We ran rev-vdW-DF2 on Tl2SrTe2 [P-3m1, trigonal] and found that its density is 6.56 g/cm³ and its energy above competing phases is 44 meV/atom.